HSE06 + spin-orbit coupling predicts that holes in AgGaSTe [#9] has an absolute Seebeck coefficient S(T = 300 K) at doping level N = 1e+18 cm⁻³ of 392 μV K⁻¹, an absolute Seebeck coefficient S(T = 300 K) at doping level N = 1e+19 cm⁻³ of 208 μV K⁻¹, an absolute Seebeck coefficient S(T = 300 K) at doping level N = 1e+20 cm⁻³ of 91 μV K⁻¹ and an absolute Seebeck coefficient S(T = 300 K) at doping level N = 1e+21 cm⁻³ of 73 μV K⁻¹. r²SCAN + spin-orbit coupling predicts that electrons in Al<sub>2</sub>SeSi [#122] has an absolute Seebeck coefficient S(T = 300 K) at doping level N = 1e+18 cm⁻³ of -439 μV K⁻¹, an absolute Seebeck coefficient S(T = 300 K) at doping level N = 1e+19 cm⁻³ of -249 μV K⁻¹, an absolute Seebeck coefficient S(T = 300 K) at doping level N = 1e+20 cm⁻³ of -102 μV K⁻¹ and an absolute Seebeck coefficient S(T = 300 K) at doping level N = 1e+21 cm⁻³ of -28 μV K⁻¹. r²SCAN + spin-orbit coupling predicts that electrons in K3MnCrO8 [R3m] (remark: The undoped crystal's own electrons and holes change the coefficient by 10 μV/K or more up to 10¹⁸ per cm³ at 600 K and up to 10²⁰ at 900 K, and the second set's often at heavier doping and lower temperature too. Those values, of which some even have their sign reversed, hang on the gap, and on giving electrons and holes the same relaxation time. r2SCAN usually makes a gap too narrow. HSE06 gives these bands a gap of 2.05 eV; The electrons are so heavy that they may hop rather than move in bands, which the calculation assumes) has an absolute Seebeck coefficient S(T = 300 K) at doping level N = 1e+18 cm⁻³ of -830 μV K⁻¹, an absolute Seebeck coefficient S(T = 300 K) at doping level N = 1e+19 cm⁻³ of -632 μV K⁻¹, an absolute Seebeck coefficient S(T = 300 K) at doping level N = 1e+20 cm⁻³ of -433 μV K⁻¹ and an absolute Seebeck coefficient S(T = 300 K) at doping level N = 1e+21 cm⁻³ of -232 μV K⁻¹. HSE06 + spin-orbit coupling gives holes in O<sub>6</sub>SnSr<sub>2</sub>Ti [#12] an absolute Seebeck coefficient S(T = 300 K) at doping level N = 1e+18 cm⁻³ of 687 μV K⁻¹, an absolute Seebeck coefficient S(T = 300 K) at doping level N = 1e+19 cm⁻³ of 489 μV K⁻¹, an absolute Seebeck coefficient S(T = 300 K) at doping level N = 1e+20 cm⁻³ of 294 μV K⁻¹ and an absolute Seebeck coefficient S(T = 300 K) at doping level N = 1e+21 cm⁻³ of 130 μV K⁻¹. HSE06 + spin-orbit coupling predicts that holes in Bi<sub>2</sub>S<sub>2</sub>Se [#71] has an absolute Seebeck coefficient S(T = 300 K) at doping level N = 1e+18 cm⁻³ of 385 μV K⁻¹, an absolute Seebeck coefficient S(T = 300 K) at doping level N = 1e+19 cm⁻³ of 204 μV K⁻¹, an absolute Seebeck coefficient S(T = 300 K) at doping level N = 1e+20 cm⁻³ of 101 μV K⁻¹ and an absolute Seebeck coefficient S(T = 300 K) at doping level N = 1e+21 cm⁻³ of 40 μV K⁻¹. HSE06 + spin-orbit coupling predicts that electrons in GaGe<sub>2</sub>NaO<sub>6</sub> [#15] has an absolute Seebeck coefficient S(T = 300 K) at doping level N = 1e+18 cm⁻³ of -356 μV K⁻¹, an absolute Seebeck coefficient S(T = 300 K) at doping level N = 1e+19 cm⁻³ of -170 μV K⁻¹ and an absolute Seebeck coefficient S(T = 300 K) at doping level N = 1e+20 cm⁻³ of -48 μV K⁻¹. r²SCAN + spin-orbit coupling gives electrons in 3R-copper scandium oxide an absolute Seebeck coefficient S(T = 300 K) at doping level N = 1e+18 cm⁻³ of -580 μV K⁻¹, an absolute Seebeck coefficient S(T = 300 K) at doping level N = 1e+19 cm⁻³ of -383 μV K⁻¹, an absolute Seebeck coefficient S(T = 300 K) at doping level N = 1e+20 cm⁻³ of -197 μV K⁻¹ and an absolute Seebeck coefficient S(T = 300 K) at doping level N = 1e+21 cm⁻³ of -71 μV K⁻¹. HSE06 + spin-orbit coupling predicts that electrons in BK<sub>2</sub>LiO<sub>3</sub> [#5] has an absolute Seebeck coefficient S(T = 300 K) at doping level N = 1e+18 cm⁻³ of -413 μV K⁻¹, an absolute Seebeck coefficient S(T = 300 K) at doping level N = 1e+19 cm⁻³ of -221 μV K⁻¹ and an absolute Seebeck coefficient S(T = 300 K) at doping level N = 1e+20 cm⁻³ of -73 μV K⁻¹. r²SCAN + spin-orbit coupling predicts that electrons in Ti3O3N2 [Cm] has an absolute Seebeck coefficient S(T = 300 K) at doping level N = 1e+18 cm⁻³ of -559 μV K⁻¹, an absolute Seebeck coefficient S(T = 300 K) at doping level N = 1e+19 cm⁻³ of -362 μV K⁻¹, an absolute Seebeck coefficient S(T = 300 K) at doping level N = 1e+20 cm⁻³ of -179 μV K⁻¹ and an absolute Seebeck coefficient S(T = 300 K) at doping level N = 1e+21 cm⁻³ of -48 μV K⁻¹. HSE06 + spin-orbit coupling gives holes in silicon carbide (SiC) [#156] an absolute Seebeck coefficient S(T = 300 K) at doping level N = 1e+18 cm⁻³ of 591 μV K⁻¹, an absolute Seebeck coefficient S(T = 300 K) at doping level N = 1e+19 cm⁻³ of 394 μV K⁻¹, an absolute Seebeck coefficient S(T = 300 K) at doping level N = 1e+20 cm⁻³ of 205 μV K⁻¹ and an absolute Seebeck coefficient S(T = 300 K) at doping level N = 1e+21 cm⁻³ of 63 μV K⁻¹. HSE06 + spin-orbit coupling predicts that holes in magnesium tantalate (MgTa<sub>2</sub>O<sub>6</sub>) [#150] has an absolute Seebeck coefficient S(T = 300 K) at doping level N = 1e+18 cm⁻³ of 770 μV K⁻¹, an absolute Seebeck coefficient S(T = 300 K) at doping level N = 1e+19 cm⁻³ of 572 μV K⁻¹, an absolute Seebeck coefficient S(T = 300 K) at doping level N = 1e+20 cm⁻³ of 377 μV K⁻¹ and an absolute Seebeck coefficient S(T = 300 K) at doping level N = 1e+21 cm⁻³ of 192 μV K⁻¹. r²SCAN + spin-orbit coupling predicts that holes in PbYbZn [#186] (remark: The undoped crystal's own electrons and holes change the coefficient by 10 μV/K or more up to 10²¹ per cm³ at 300 K, up to 10²¹ at 600 K and up to 10²¹ at 900 K, and the second set's often at heavier doping and lower temperature too. Those values, of which some even have their sign reversed, hang on the overlap, and on giving electrons and holes the same relaxation time. r2SCAN can close a real gap) has an absolute Seebeck coefficient S(T = 300 K) at doping level N = 1e+18 cm⁻³ of -57 μV K⁻¹, an absolute Seebeck coefficient S(T = 300 K) at doping level N = 1e+19 cm⁻³ of -57 μV K⁻¹, an absolute Seebeck coefficient S(T = 300 K) at doping level N = 1e+20 cm⁻³ of -58 μV K⁻¹ and an absolute Seebeck coefficient S(T = 300 K) at doping level N = 1e+21 cm⁻³ of -68 μV K⁻¹. r²SCAN + spin-orbit coupling predicts that electrons in potassium tetrafluorozincate (K<sub>2</sub>ZnF<sub>4</sub>) [#139] has an absolute Seebeck coefficient S(T = 300 K) at doping level N = 1e+18 cm⁻³ of -411 μV K⁻¹, an absolute Seebeck coefficient S(T = 300 K) at doping level N = 1e+19 cm⁻³ of -220 μV K⁻¹ and an absolute Seebeck coefficient S(T = 300 K) at doping level N = 1e+20 cm⁻³ of -72 μV K⁻¹. HSE06 + spin-orbit coupling predicts that holes in SZO (SrZrO<sub>3</sub>) [#74] has an absolute Seebeck coefficient S(T = 300 K) at doping level N = 1e+18 cm⁻³ of 696 μV K⁻¹, an absolute Seebeck coefficient S(T = 300 K) at doping level N = 1e+19 cm⁻³ of 498 μV K⁻¹, an absolute Seebeck coefficient S(T = 300 K) at doping level N = 1e+20 cm⁻³ of 308 μV K⁻¹ and an absolute Seebeck coefficient S(T = 300 K) at doping level N = 1e+21 cm⁻³ of 155 μV K⁻¹. HSE06 + spin-orbit coupling gives electrons in MgAgSb [F-43m] an absolute Seebeck coefficient S(T = 300 K) at doping level N = 1e+18 cm⁻³ of -1 μV K⁻¹, an absolute Seebeck coefficient S(T = 300 K) at doping level N = 1e+19 cm⁻³ of -1 μV K⁻¹, an absolute Seebeck coefficient S(T = 300 K) at doping level N = 1e+20 cm⁻³ of -2 μV K⁻¹ and an absolute Seebeck coefficient S(T = 300 K) at doping level N = 1e+21 cm⁻³ of -7 μV K⁻¹. r²SCAN + spin-orbit coupling predicts that electrons in Cd<sub>2</sub>H<sub>2</sub>O<sub>6</sub>S [#15] has an absolute Seebeck coefficient S(T = 300 K) at doping level N = 1e+18 cm⁻³ of -384 μV K⁻¹, an absolute Seebeck coefficient S(T = 300 K) at doping level N = 1e+19 cm⁻³ of -195 μV K⁻¹ and an absolute Seebeck coefficient S(T = 300 K) at doping level N = 1e+20 cm⁻³ of -59 μV K⁻¹.